Calculated properties

Calculations on Hf_Ta in ε-TaN(101̄1) (N termination, site depth 0.6 Å) with r2SCAN+rVV10 on rescaled rev-vdW-DF2 geometries (remark: the same calculation in rev-vdW-DF2 missed its lab check on pure metals) yield a substitution energy of Hf for Ta relative to bulk Hf and bulk Ta of -1.48 eV and a ΔE_seg (this site minus the equivalent site at 3.7 Å depth) of -0.12 eV.

With LAK on r2SCAN geometries, we obtain for a Ga atom (bonded to 4 O; 3.57 Å from the defect) at interstitial H (charge -1; as a hydroxyl; nearest metals Ga at 2.4 Å, Ga at 2.6 Å, Zn at 2.7 Å, Ga at 3.0 Å and Ga at 3.2 Å) in a-Ga-Zn-O (cation ratio Ga:Zn = 5:1) (remark: such values missed their lab check; a learned potential made the glass; metals trap two of the electrons; includes a lasting rearrangement of the glass) a C_Q(⁷¹Ga) of -17.8 MHz.

With HSE, we obtain for the complex formed by a N dopant on an O site and an Al dopant on an In site in cubic indium(III) oxide (charge +2, spin 1/2, on the In site with 6 O at a mean 2.19 Å, about C1 symmetry, nucleus: O with 1 Al at 1.96 Å and 3 In at 2.17 to 2.22 Å, 2.82 Å from the atom with the most spin) an oxygen-17 hyperfine interaction tensor eigenvalue closest to zero of -5.86 MHz, a ¹⁷O A-tensor eigenvalue of intermediate magnitude of -5.90 MHz, a principal component of A(¹⁷O) with the largest absolute value of -17.0 MHz and a core spin-polarisation contribution to A_iso(¹⁷O) of 2.83 MHz.

With optB88-vdW//rev-vdW-DF2, we obtain for the decomposition of surface-bound IrCl(CO)₃ to surface-bound Ir(CO)₃ and Cl on Ir(111) with 5.8 coadsorbed NH per nm² (in-plane cell area 1.03 nm²) (remark: the same calculation in rev-vdW-DF2 missed its lab check on clean surfaces' barriers; the saddle has no imaginary mode on a rigid slab) an energy of the activated complex relative to the reactant in the gas phase of -2.39 eV and a change in transition-state energy from the clean surface, with both energies relative to the gas of 0.69 eV.